Calculated properties

Calculations on Pd4Ti2ZrAs4 [#6] with DFT (r2SCAN) (remark: metallic, and in good metals electrons carry most of the heat) yield a Pugh's ratio B/G of 2.64, a longitudinal speed of sound of 5.07 km/s, a transverse elastic wave velocity v_t of 2.54 km/s, a v_m of 2.85 km/s, a Debye temperature θ_D of 328 K and a minimum lattice thermal conductivity κ_min of 0.84 W/mK.
With DFT (r2SCAN), we obtain for Rh4MgLa2Sb3 [#115] (remark: metallic, and in good metals electrons carry most of the heat) a Pugh's ratio B/G of 3.64, a longitudinal speed of sound of 4.38 km/s, a transverse elastic wave velocity v_t of 1.97 km/s, a v_m of 2.22 km/s, a Debye temperature θ_D of 238 K and a minimum lattice thermal conductivity κ_min of 0.60 W/mK.
With DFT (r2SCAN), we obtain for GdPdAl [Pnma] (remark: metallic, and in good metals electrons carry most of the heat) a Pugh's ratio B/G of 3.01, a longitudinal speed of sound of 4.24 km/s, a transverse elastic wave velocity v_t of 2.03 km/s, a v_m of 2.29 km/s, a Debye temperature θ_D of 250 K and a minimum lattice thermal conductivity κ_min of 0.62 W/mK.
With r²SCAN+U, we obtain for MoTaCrO6 [#15] a Pugh's ratio B/G of 2.55, a longitudinal speed of sound of 6.97 km/s, a transverse elastic wave velocity v_t of 3.54 km/s, a v_m of 3.96 km/s, a Debye temperature θ_D of 531 K and a minimum lattice thermal conductivity κ_min of 1.6 W/mK.
With DFT (r2SCAN), we obtain for Mn3Si2Se6 [#163] a Pugh's ratio B/G of 1.66, a longitudinal speed of sound of 4.24 km/s, a transverse elastic wave velocity v_t of 2.45 km/s, a v_m of 2.72 km/s, a Debye temperature θ_D of 287 K and a minimum lattice thermal conductivity κ_min of 0.64 W/mK.
With DFT (r2SCAN), we obtain for Rh3TaLa2As4 [#115] (remark: metallic, and in good metals electrons carry most of the heat) a Pugh's ratio B/G of 3.51, a longitudinal speed of sound of 4.50 km/s, a transverse elastic wave velocity v_t of 2.05 km/s, a v_m of 2.31 km/s, a Debye temperature θ_D of 256 K and a minimum lattice thermal conductivity κ_min of 0.67 W/mK.
Calculations on Al8Ir4V3 [#221] with DFT (r2SCAN) (remark: metallic, and in good metals electrons carry most of the heat) yield a Pugh's ratio B/G of 1.85, a longitudinal speed of sound of 5.93 km/s, a transverse elastic wave velocity v_t of 3.33 km/s, a v_m of 3.70 km/s, a Debye temperature θ_D of 452 K and a minimum lattice thermal conductivity κ_min of 1.2 W/mK.
With DFT (r2SCAN), we obtain for OsDy2B6 [#55] (remark: metallic, and in good metals electrons carry most of the heat) a Pugh's ratio B/G of 1.09, a longitudinal speed of sound of 6.98 km/s, a transverse elastic wave velocity v_t of 4.48 km/s, a v_m of 4.92 km/s, a Debye temperature θ_D of 665 K and a minimum lattice thermal conductivity κ_min of 1.8 W/mK.